Computed values

Formula; Case; Theory; Remark; Result
C2H4 adsorbed on bare W(110); coverage 0.88 per nm², intact; r²SCAN+rVV10; -; "deformation energy of the surface 0.13 eV; deformation energy of the adsorbate 2.52 eV; interaction energy of the deformed adsorbate and surface -4.87 eV; nonlocal dispersion term of the adsorption energy -0.33 eV; zero-point energy change on adsorption -0.04 eV; highest harmonic wavenumber of the adsorbate 3070 cm-1"
a free-standing (001) film of 6 cation layers cut from anatase (I41/amd) TiO2; 2×2 cell, with 1 × (O replaced by 2 F) on each face per 57 Å² cell; r²SCAN+rVV10; not checked against measurements; "change from the bulk in the spacing between cation layers 1 and 2 (counted from the surface, mean of both faces) -1.6 %; change from the bulk in the spacing between cation layers 2 and 3 (counted from the surface, mean of both faces) 0.2 %; change from the bulk in the spacing between cation layers 3 and 4 (counted from the surface, mean of both faces) 0.0 %"
β-Si3N4(0001) with 6.0 surface NH2 and 6.0 surface NH species per square nanometre; "reaction N-Ta(NMe2)4* + NH3 → N-Ta(NH2)(NMe2)3* + HNMe2 (co-reactant's ligand exchange; following N-H* + Ta(NMe2)5 → N-Ta(NMe2)4* + HNMe2; the grafted Ta is bonded to one NH of the surface), 1.50 nm² surface cell"; r²SCAN+rVV10; -; length of the new Ta-N bond in the product 2.02 Å
Cu2O(100) model of the Cu native oxide, with 5.6 bridging OH sites per nm²; "reaction O-[C4H12NSi]* + MoCl5 → O-MoCl4* + [C4H12NSi]Cl at a full inhibitor layer of bis(dimethylamino)dimethylsilane (bound by SiMe2(NMe2)2 + H* → SiC4H12N* + C2H7N; 1.4 per nm²), 1.43 nm² supercell, gas pressure 10 Pa"; transition-state theory on rev-vdW-DF2//r²SCAN+rVV10; "not checked against measurements; with estimated vibrations"; "log10 of the net rate per site in s⁻¹, ignoring competing reactions (250 °C) -5.3; log10 of the net rate per site in s⁻¹, ignoring competing reactions (400 °C) -2.8; log10 of the net rate per site in s⁻¹, ignoring competing reactions (550 °C) -2.2"